Calculated properties

- amorphous SiO2 with 4.1 F per nm², C atom (in CH3; bonded to 3 H, and to Si of the surface) of reacted AlMe2Cl (split into CH3AlCl (on O) and CH3 (on Si)), coverage 0.69 per nm²: r²SCAN+rVV10 (remark: one small patch, and a learned potential made the glass; the surface is metastable, as it has a lower form; other products may be lower) interatomic distance between bonded C and H atoms 1.09 Å, C–Si bond length to the surface 1.82 Å, Δz above the uppermost heavy atom of the adsorbate-free surface 0.3 Å